Simulation summary

MACE-MPA-0 (machine-learned potential) gives Zr2N2O in #12 (biaxially strained by +1% in the (100) plane) a strain-induced change in total energy of 2.450 meV per atom and an average in-plane stress (tensile positive) of 3.046 GPa. mBEEF predicts that MoV3Nb2 in #166 (biaxially strained by -1% in the (0001) plane) has a strain-induced change in total energy of 2.685 meV per atom and an average in-plane stress (tensile positive) of -3.087 GPa.